Si(100)-(2×1), with one Br on each dimer atom, etch step Br2(g) → Br (near the surface, with no covalent bond to it) + Br (on its neighbour Si), with none of the surface's bonds parted, where Br isn't free, but shares its unpaired electron with Br, 2.9 Å away (the first reaction of Br2 near the Si-Si back bond of (*Si)2(*SiBr)SiBr), 1.18 nm² cell | r2SCAN+rVV10 (remark: a structure isn't fully relaxed) | zero-point contribution to the reaction energy, referenced to the separated reactants and taken to the product: -0.01 eV